First-principles data

crystal	case	method	remark	result
NH₂/NH-terminated amorphous Si₃N₄ (4.3 NH₂/nm², 4.3 NH/nm²)	reaction [C5HF6O2]* + Mo(CO)6 → [C5HF6O2]Mo(CO)5* + CO at a full inhibitor layer of hexafluoroacetylacetone (enol) (bound by Hhfac + NH2* → C5HO2F6* + NH3; 1.7 per nm²), 1.16 nm² cell, gas at 10 Pa	transition-state theory on optB88-vdW//r²SCAN+rVV10	not checked against measurements; its edge-sharing tetrahedra may be unusually reactive; one patch of a glass that a learned potential made; the slab has a lower form; with estimated vibrations	log10 of the net rate per site in s⁻¹, ignoring competing reactions (150 °C) -13.4; log10 of the net rate per site in s⁻¹, ignoring competing reactions (250 °C) -10.9; log10 of the net rate per site in s⁻¹, ignoring competing reactions (350 °C) -9.2
amorphous SiO2 with 4.1 OH per nm²	reaction W(CO)6 → W(CO)5* + CO at a full inhibitor layer of (dimethylamino)trimethylsilane (bound by SiMe3(NMe2) + H* → SiC3H9* + C2H7N; 2.8 per nm²), 1.45 nm² cell, gas at 10 Pa	transition-state theory on optB88-vdW//r²SCAN+rVV10	not checked against measurements; an unconfirmed saddle; one patch of a glass that a learned potential made; the slab has a lower form; with estimated vibrations	log10 of the net rate per site in s⁻¹, ignoring competing reactions (150 °C) -17.8; log10 of the net rate per site in s⁻¹, ignoring competing reactions (250 °C) -14.5; log10 of the net rate per site in s⁻¹, ignoring competing reactions (350 °C) -12.3
bare Mo(110) slab	reaction Mo(NtBu)2(NMe2)2 → Mo(NtBu)2(NMe2)* + NMe2* (Mo(NtBu)2(NMe2)2 = bis(tert-butylimido)bis(dimethylamido)molybdenum) at a full inhibitor layer of ethanol (bound by EtOH → C2H5O* + ½ H2; 5.9 per nm²), 1.54 nm² cell, gas at 10 Pa	transition-state theory on optB88-vdW//r²SCAN+rVV10	not checked against measurements; a product has no bond to the surface, and might desorb; an unconfirmed saddle; its electronic state is in doubt; the inhibitors move aside, over an unknown barrier; with estimated vibrations	log10 of the net rate per site in s⁻¹, ignoring competing reactions (150 °C) -32.9; log10 of the net rate per site in s⁻¹, ignoring competing reactions (250 °C) -28.0; log10 of the net rate per site in s⁻¹, ignoring competing reactions (350 °C) -24.8
OH-terminated amorphous Al₂O₃ (7.2 OH nm⁻²)	reaction O-H* + B2H6 → O-B2H5* + H2, 1.11 nm² cell, gas at 10 Pa	transition-state theory on optB88-vdW//r²SCAN+rVV10	r2SCAN+rVV10 missed its lab check on sticking probabilities; a higher saddle may lie on the way; includes a surface proton's move; one patch of a glass that a learned potential made; other bonds change too; the slab has a lower form	log10 of the net rate per site in s⁻¹, ignoring competing reactions (150 °C) -0.5; log10 of the net rate per site in s⁻¹, ignoring competing reactions (250 °C) -0.3; log10 of the net rate per site in s⁻¹, ignoring competing reactions (350 °C) 0.0; log10 of the net rate per site in s⁻¹, ignoring competing reactions (450 °C) 0.2